First-principles data

compound & symmetry & system & theory & remark & result \\
\hline
La$_{3}$B$_{2}$N$_{4}$ & Immm, orthorhombic & r2SCAN-optimized geometry with lattice parameters a < b < c & r2SCAN + spin-orbit coupling + Boltzmann transport with a constant relaxation time & the same calculation in r2SCAN missed its lab check on Hall coefficients for a constant mean free path; a component's sign depends on the scattering that is assumed; so anisotropic that a polycrystal's value can lie far from the mean & ordinary weak-field Hall coefficient at 295 K (negative if electron-like) (field along a) -16.6 ×10⁻¹⁰ m³/C; ordinary weak-field Hall coefficient at 295 K (negative if electron-like) (field along b) 7.51 ×10⁻¹⁰ m³/C; ordinary weak-field Hall coefficient at 295 K (negative if electron-like) (field along c) -2.22 ×10⁻¹⁰ m³/C; ordinary weak-field Hall coefficient at 295 K (negative if electron-like) (averaged over directions) -3.79 ×10⁻¹⁰ m³/C \\
D023 Pd$_{3}$In & - & at the r2SCAN equilibrium geometry & HSE06 + Boltzmann transport with a constant relaxation time & the same calculation in r2SCAN missed its lab check on Hall coefficients for a constant mean free path & ordinary weak-field Hall coefficient at 295 K (negative if electron-like) (field along a) 9.03 ×10⁻¹⁰ m³/C; ordinary weak-field Hall coefficient at 295 K (negative if electron-like) (field along c) 2.00 ×10⁻¹⁰ m³/C; ordinary weak-field Hall coefficient at 295 K (negative if electron-like) (averaged over directions) 6.68 ×10⁻¹⁰ m³/C \\
SnTaS$_{2}$ & P6$_{3}$/mmc, hexagonal & at the r2SCAN equilibrium geometry & LAK + Boltzmann transport with a constant relaxation time & the same calculation in r2SCAN missed its lab check on Hall coefficients for a constant mean free path; may not be converged; so anisotropic that a polycrystal's value can lie far from the mean & ordinary weak-field Hall coefficient at 295 K (negative if electron-like) (field along a) 1.98 ×10⁻¹⁰ m³/C; ordinary weak-field Hall coefficient at 295 K (negative if electron-like) (field along c) -0.460 ×10⁻¹⁰ m³/C; ordinary weak-field Hall coefficient at 295 K (negative if electron-like) (averaged over directions) 1.17 ×10⁻¹⁰ m³/C \\
Li2PtGa & F-43m & r2SCAN structure & PBEsol + Boltzmann transport with a constant mean free path & the same calculation in r2SCAN missed its lab check; the mean Hall coefficient's sign depends on the scattering that is assumed & ordinary weak-field Hall coefficient at 295 K (negative if electron-like) -0.282 ×10⁻¹⁰ m³/C \\
BaCu$_{2}$P$_{4}$ & Fddd, orthorhombic & r2SCAN-optimized geometry with lattice parameters a < b < c & r2SCAN + Boltzmann transport with a constant relaxation time & this method missed its lab check on Hall coefficients for a constant mean free path & ordinary weak-field Hall coefficient at 295 K (negative if electron-like) (field along a) -13.0 ×10⁻¹⁰ m³/C; ordinary weak-field Hall coefficient at 295 K (negative if electron-like) (field along b) 9.01 ×10⁻¹⁰ m³/C; ordinary weak-field Hall coefficient at 295 K (negative if electron-like) (field along c) 4.58 ×10⁻¹⁰ m³/C; ordinary weak-field Hall coefficient at 295 K (negative if electron-like) (averaged over directions) 0.205 ×10⁻¹⁰ m³/C \\
CaCdSn & P$\bar{6}$2m, hexagonal & at the r2SCAN equilibrium geometry & r2SCAN + spin-orbit coupling + Boltzmann transport with a constant mean free path & the same calculation in r2SCAN missed its lab check; the mean Hall coefficient's sign depends on the scattering that is assumed & ordinary weak-field Hall coefficient at 295 K (negative if electron-like) (field along a) -81.7 ×10⁻¹⁰ m³/C; ordinary weak-field Hall coefficient at 295 K (negative if electron-like) (field along c) -57.7 ×10⁻¹⁰ m³/C; ordinary weak-field Hall coefficient at 295 K (negative if electron-like) (averaged over directions) -73.7 ×10⁻¹⁰ m³/C \\
La$_{5}$B$_{2}$N$_{6}$ & C2/m, monoclinic & r2SCAN-relaxed structure, b < c < a & LAK + Boltzmann transport with a constant relaxation time & the same calculation in r2SCAN missed its lab check on Hall coefficients for a constant mean free path; so anisotropic that a polycrystal's value can lie far from the mean & ordinary weak-field Hall coefficient at 295 K (negative if electron-like) (averaged over directions) -23.2 ×10⁻¹⁰ m³/C \\
LaRuSi$_{2}$ & P2$_{1}$/m, monoclinic & relaxed using the r2SCAN functional, b the shortest axis and c the longest & r2SCAN + spin-orbit coupling + Boltzmann transport with a constant relaxation time & the same calculation in r2SCAN missed its lab check on Hall coefficients for a constant mean free path; a component's sign depends on the scattering that is assumed & ordinary weak-field Hall coefficient at 295 K (negative if electron-like) (averaged over directions) 1.73 ×10⁻¹⁰ m³/C \\
B19 WIr & - & relaxed using the r2SCAN functional, b the shortest axis and c the longest & PBEsol + Boltzmann transport with a constant mean free path & the same calculation in r2SCAN missed its lab check & ordinary weak-field Hall coefficient at 295 K (negative if electron-like) (field along a) 1.79 ×10⁻¹⁰ m³/C; ordinary weak-field Hall coefficient at 295 K (negative if electron-like) (field along b) 1.88 ×10⁻¹⁰ m³/C; ordinary weak-field Hall coefficient at 295 K (negative if electron-like) (field along c) 0.656 ×10⁻¹⁰ m³/C; ordinary weak-field Hall coefficient at 295 K (negative if electron-like) (averaged over directions) 1.44 ×10⁻¹⁰ m³/C \\
Nb$_{5}$Si$_{3}$B & P6$_{3}$/mcm, hexagonal & at the r2SCAN equilibrium geometry & r2SCAN + spin-orbit coupling + Boltzmann transport with a constant relaxation time & the same calculation in r2SCAN missed its lab check on Hall coefficients for a constant mean free path; the mean Hall coefficient's sign depends on the scattering that is assumed & ordinary weak-field Hall coefficient at 295 K (negative if electron-like) (field along a) -5.83 ×10⁻¹⁰ m³/C; ordinary weak-field Hall coefficient at 295 K (negative if electron-like) (field along c) 1.82 ×10⁻¹⁰ m³/C; ordinary weak-field Hall coefficient at 295 K (negative if electron-like) (averaged over directions) -3.28 ×10⁻¹⁰ m³/C \\
beta-PdBi & - & relaxed using the r2SCAN functional, b the shortest axis and c the longest & HSE06 + Boltzmann transport with a constant relaxation time & the same calculation in r2SCAN missed its lab check on Hall coefficients for a constant mean free path & ordinary weak-field Hall coefficient at 295 K (negative if electron-like) (field along a) 0.733 ×10⁻¹⁰ m³/C; ordinary weak-field Hall coefficient at 295 K (negative if electron-like) (field along b) 1.19 ×10⁻¹⁰ m³/C; ordinary weak-field Hall coefficient at 295 K (negative if electron-like) (field along c) 2.70 ×10⁻¹⁰ m³/C; ordinary weak-field Hall coefficient at 295 K (negative if electron-like) (averaged over directions) 1.54 ×10⁻¹⁰ m³/C \\
WNiP$_{2}$ & P6$_{3}$/mmc, hexagonal & at the r2SCAN equilibrium geometry & r2SCAN + Boltzmann transport with a constant relaxation time & this method missed its lab check on Hall coefficients for a constant mean free path & ordinary weak-field Hall coefficient at 295 K (negative if electron-like) (field along a) 2.33 ×10⁻¹⁰ m³/C; ordinary weak-field Hall coefficient at 295 K (negative if electron-like) (field along c) -8.93 ×10⁻¹⁰ m³/C; ordinary weak-field Hall coefficient at 295 K (negative if electron-like) (averaged over directions) -1.43 ×10⁻¹⁰ m³/C \\
SrPtAs & P6$_{3}$/mmc, hexagonal & at the r2SCAN equilibrium geometry & r2SCAN + spin-orbit coupling + Boltzmann transport with a constant mean free path & the same calculation in r2SCAN missed its lab check; so anisotropic that a polycrystal's value can lie far from the mean & ordinary weak-field Hall coefficient at 295 K (negative if electron-like) (field along a) 8.41 ×10⁻¹⁰ m³/C; ordinary weak-field Hall coefficient at 295 K (negative if electron-like) (field along c) 4.87 ×10⁻¹⁰ m³/C; ordinary weak-field Hall coefficient at 295 K (negative if electron-like) (averaged over directions) 7.23 ×10⁻¹⁰ m³/C \\
SrPtSn & Pnma, orthorhombic & relaxed using the r2SCAN functional, b the shortest axis and c the longest & r2SCAN + Boltzmann transport with a constant relaxation time & this method missed its lab check on Hall coefficients for a constant mean free path; the mean Hall coefficient's sign depends on the scattering that is assumed & ordinary weak-field Hall coefficient at 295 K (negative if electron-like) (field along a) 5.70 ×10⁻¹⁰ m³/C; ordinary weak-field Hall coefficient at 295 K (negative if electron-like) (field along b) -1.94 ×10⁻¹⁰ m³/C; ordinary weak-field Hall coefficient at 295 K (negative if electron-like) (field along c) 3.09 ×10⁻¹⁰ m³/C; ordinary weak-field Hall coefficient at 295 K (negative if electron-like) (averaged over directions) 2.28 ×10⁻¹⁰ m³/C \\
La3Sn7 & Cmmm & r2SCAN structure, axes a < c < b & HSE06 + Boltzmann transport with a constant relaxation time & the same calculation in r2SCAN missed its lab check on Hall coefficients for a constant mean free path & ordinary weak-field Hall coefficient at 295 K (negative if electron-like) (field along a) 2.30 ×10⁻¹⁰ m³/C; ordinary weak-field Hall coefficient at 295 K (negative if electron-like) (field along b) -5.39 ×10⁻¹⁰ m³/C; ordinary weak-field Hall coefficient at 295 K (negative if electron-like) (field along c) 11.0 ×10⁻¹⁰ m³/C; ordinary weak-field Hall coefficient at 295 K (negative if electron-like) (averaged over directions) 2.63 ×10⁻¹⁰ m³/C \\
PtIn2 & Fm-3m & r2SCAN structure & PBEsol + Boltzmann transport with a constant mean free path & the same calculation in r2SCAN missed its lab check & ordinary weak-field Hall coefficient at 295 K (negative if electron-like) 0.638 ×10⁻¹⁰ m³/C \\
ZrNiP2 & P4/nmm & r2SCAN structure & PBEsol + Boltzmann transport with a constant mean free path & the same calculation in r2SCAN missed its lab check; a component's sign depends on the scattering that is assumed; so anisotropic that a polycrystal's value can lie far from the mean & ordinary weak-field Hall coefficient at 295 K (negative if electron-like) (field along a) -0.802 ×10⁻¹⁰ m³/C; ordinary weak-field Hall coefficient at 295 K (negative if electron-like) (field along c) -3.87 ×10⁻¹⁰ m³/C; ordinary weak-field Hall coefficient at 295 K (negative if electron-like) (averaged over directions) -1.82 ×10⁻¹⁰ m³/C \\
HfNiP & Pnma, orthorhombic & relaxed using the r2SCAN functional, b the shortest axis and c the longest & LAK + Boltzmann transport with a constant mean free path & the same calculation in r2SCAN missed its lab check; a component's sign depends on the scattering that is assumed & ordinary weak-field Hall coefficient at 295 K (negative if electron-like) (field along a) 2.54 ×10⁻¹⁰ m³/C; ordinary weak-field Hall coefficient at 295 K (negative if electron-like) (field along b) 0.861 ×10⁻¹⁰ m³/C; ordinary weak-field Hall coefficient at 295 K (negative if electron-like) (field along c) 2.99 ×10⁻¹⁰ m³/C; ordinary weak-field Hall coefficient at 295 K (negative if electron-like) (averaged over directions) 2.13 ×10⁻¹⁰ m³/C \\
IrIn$_{2}$ & Fddd, orthorhombic & r2SCAN-optimized geometry with lattice parameters a < b < c & r2SCAN + Boltzmann transport with a constant relaxation time & this method missed its lab check on Hall coefficients for a constant mean free path & ordinary weak-field Hall coefficient at 295 K (negative if electron-like) (field along a) -1.46 ×10⁻¹⁰ m³/C; ordinary weak-field Hall coefficient at 295 K (negative if electron-like) (field along b) 3.01 ×10⁻¹⁰ m³/C; ordinary weak-field Hall coefficient at 295 K (negative if electron-like) (field along c) 1.33 ×10⁻¹⁰ m³/C; ordinary weak-field Hall coefficient at 295 K (negative if electron-like) (averaged over directions) 0.961 ×10⁻¹⁰ m³/C \\
Ni$_{2}$ZnGe & Fm$\bar{3}$m, cubic & - & RPBE + Boltzmann transport with electron-phonon scattering & the same calculation in r2SCAN missed its lab check on Hall coefficients for a constant mean free path & ordinary weak-field Hall coefficient at 295 K (negative if electron-like) 0.391 ×10⁻¹⁰ m³/C; phonon-limited Hall mobility at 295 K 1.3 cm²/(V s) \\
Bi5Cu4S10 & C2/m & r2SCAN structure, axes b < c < a & PBEsol + Boltzmann transport with a constant relaxation time & the same calculation in r2SCAN missed its lab check on Hall coefficients for a constant mean free path; a component's sign depends on the scattering that is assumed; so anisotropic that a polycrystal's value can lie far from the mean & ordinary weak-field Hall coefficient at 295 K (negative if electron-like) (averaged over directions) 2.58 ×10⁻¹⁰ m³/C \\
Nb$_{3}$B$_{4}$ & Immm, orthorhombic & r2SCAN-optimized geometry with lattice parameters a < b < c & HSE06 + Boltzmann transport with a constant relaxation time & the same calculation in r2SCAN missed its lab check on Hall coefficients for a constant mean free path & ordinary weak-field Hall coefficient at 295 K (negative if electron-like) (field along a) -3.20 ×10⁻¹⁰ m³/C; ordinary weak-field Hall coefficient at 295 K (negative if electron-like) (field along b) -0.143 ×10⁻¹⁰ m³/C; ordinary weak-field Hall coefficient at 295 K (negative if electron-like) (field along c) -1.45 ×10⁻¹⁰ m³/C; ordinary weak-field Hall coefficient at 295 K (negative if electron-like) (averaged over directions) -1.60 ×10⁻¹⁰ m³/C \\
W$_{2}$NiB$_{2}$ & Immm, orthorhombic & r2SCAN-optimized geometry with lattice parameters a < b < c & HSE06 + Boltzmann transport with a constant mean free path & the same calculation in r2SCAN missed its lab check & ordinary weak-field Hall coefficient at 295 K (negative if electron-like) (field along a) 6.89 ×10⁻¹⁰ m³/C; ordinary weak-field Hall coefficient at 295 K (negative if electron-like) (field along b) -6.48 ×10⁻¹⁰ m³/C; ordinary weak-field Hall coefficient at 295 K (negative if electron-like) (field along c) 2.46 ×10⁻¹⁰ m³/C; ordinary weak-field Hall coefficient at 295 K (negative if electron-like) (averaged over directions) 0.954 ×10⁻¹⁰ m³/C \\
AlB2-type TaB2 & P6/mmm & - & r2SCAN + Boltzmann transport with electron-phonon scattering & this method missed its lab check on Hall coefficients for a constant mean free path & ordinary weak-field Hall coefficient at 295 K (negative if electron-like) (field along a) -1.03 ×10⁻¹⁰ m³/C; ordinary weak-field Hall coefficient at 295 K (negative if electron-like) (field along c) -1.04 ×10⁻¹⁰ m³/C; ordinary weak-field Hall coefficient at 295 K (negative if electron-like) (averaged over directions) -1.03 ×10⁻¹⁰ m³/C; phonon-limited Hall mobility at 295 K (from the means over directions) 9.0 cm²/(V s) \\
Ba$_{2}$Nb$_{5}$O$_{9}$ & P4/mmm, tetragonal & at the r2SCAN equilibrium geometry & HSE06 + Boltzmann transport with a constant relaxation time & the same calculation in r2SCAN missed its lab check on Hall coefficients for a constant mean free path; so anisotropic that a polycrystal's value can lie far from the mean & ordinary weak-field Hall coefficient at 295 K (negative if electron-like) (field along a) -7.32 ×10⁻¹⁰ m³/C; ordinary weak-field Hall coefficient at 295 K (negative if electron-like) (field along c) -2.95 ×10⁻¹⁰ m³/C; ordinary weak-field Hall coefficient at 295 K (negative if electron-like) (averaged over directions) -5.86 ×10⁻¹⁰ m³/C \\
Cr3Si-type Mo$_{3}$Si & - & at the r2SCAN equilibrium geometry & PBEsol + Boltzmann transport with a constant relaxation time & the same calculation in r2SCAN missed its lab check on Hall coefficients for a constant mean free path; the mean Hall coefficient's sign depends on the scattering that is assumed & ordinary weak-field Hall coefficient at 295 K (negative if electron-like) 0.175 ×10⁻¹⁰ m³/C \\
Zr$_{3}$NiO & Cmcm, orthorhombic & relaxed using the r2SCAN functional, a the shortest axis and b the longest & r2SCAN + spin-orbit coupling + Boltzmann transport with a constant mean free path & the same calculation in r2SCAN missed its lab check; a component's sign depends on the scattering that is assumed & ordinary weak-field Hall coefficient at 295 K (negative if electron-like) (field along a) -1.84 ×10⁻¹⁰ m³/C; ordinary weak-field Hall coefficient at 295 K (negative if electron-like) (field along b) -3.52 ×10⁻¹⁰ m³/C; ordinary weak-field Hall coefficient at 295 K (negative if electron-like) (field along c) 0.576 ×10⁻¹⁰ m³/C; ordinary weak-field Hall coefficient at 295 K (negative if electron-like) (averaged over directions) -1.60 ×10⁻¹⁰ m³/C \\
Sc4NCl6 & Pbam & r2SCAN structure, axes c < a < b & PBEsol + Boltzmann transport with a constant mean free path & the same calculation in r2SCAN missed its lab check; so anisotropic that a polycrystal's value can lie far from the mean; numerically unsure, as it hardly conducts in one direction & ordinary weak-field Hall coefficient at 295 K (negative if electron-like) (field along a) -49.9 ×10⁻¹⁰ m³/C; ordinary weak-field Hall coefficient at 295 K (negative if electron-like) (field along b) -48.4 ×10⁻¹⁰ m³/C; ordinary weak-field Hall coefficient at 295 K (negative if electron-like) (field along c) 76.9 ×10⁻¹⁰ m³/C; ordinary weak-field Hall coefficient at 295 K (negative if electron-like) (averaged over directions) -7.13 ×10⁻¹⁰ m³/C \\
CaNiIn4 & Cmcm & r2SCAN structure, axes a < c < b & PBEsol + Boltzmann transport with a constant mean free path & the same calculation in r2SCAN missed its lab check & ordinary weak-field Hall coefficient at 295 K (negative if electron-like) (field along a) 0.740 ×10⁻¹⁰ m³/C; ordinary weak-field Hall coefficient at 295 K (negative if electron-like) (field along b) 0.785 ×10⁻¹⁰ m³/C; ordinary weak-field Hall coefficient at 295 K (negative if electron-like) (field along c) 3.35 ×10⁻¹⁰ m³/C; ordinary weak-field Hall coefficient at 295 K (negative if electron-like) (averaged over directions) 1.62 ×10⁻¹⁰ m³/C \\
D022 NbGa$_{3}$ & - & at the r2SCAN equilibrium geometry & PBEsol + Boltzmann transport with a constant mean free path & the same calculation in r2SCAN missed its lab check & ordinary weak-field Hall coefficient at 295 K (negative if electron-like) (field along a) -13.2 ×10⁻¹⁰ m³/C; ordinary weak-field Hall coefficient at 295 K (negative if electron-like) (field along c) 27.0 ×10⁻¹⁰ m³/C; ordinary weak-field Hall coefficient at 295 K (negative if electron-like) (averaged over directions) 0.212 ×10⁻¹⁰ m³/C \\
KSn$_{2}$ & P6$_{3}$/mmc, hexagonal & at the r2SCAN equilibrium geometry & r2SCAN + Boltzmann transport with a constant mean free path & this method missed its lab check; the bands' parts of the mean Hall coefficient nearly cancel, so unequal scattering could change even its sign & ordinary weak-field Hall coefficient at 295 K (negative if electron-like) (field along a) 0.043 ×10⁻¹⁰ m³/C; ordinary weak-field Hall coefficient at 295 K (negative if electron-like) (field along c) -4.33 ×10⁻¹⁰ m³/C; ordinary weak-field Hall coefficient at 295 K (negative if electron-like) (averaged over directions) -1.41 ×10⁻¹⁰ m³/C \\
WCoP & Pnma, orthorhombic & relaxed using the r2SCAN functional, b the shortest axis and c the longest & r2SCAN + spin-orbit coupling + Boltzmann transport with a constant relaxation time & the same calculation in r2SCAN missed its lab check on Hall coefficients for a constant mean free path; the mean Hall coefficient's sign depends on the scattering that is assumed; so anisotropic that a polycrystal's value can lie far from the mean & ordinary weak-field Hall coefficient at 295 K (negative if electron-like) (field along a) 5.31 ×10⁻¹⁰ m³/C; ordinary weak-field Hall coefficient at 295 K (negative if electron-like) (field along b) -2.65 ×10⁻¹⁰ m³/C; ordinary weak-field Hall coefficient at 295 K (negative if electron-like) (field along c) 1.58 ×10⁻¹⁰ m³/C; ordinary weak-field Hall coefficient at 295 K (negative if electron-like) (averaged over directions) 1.42 ×10⁻¹⁰ m³/C \\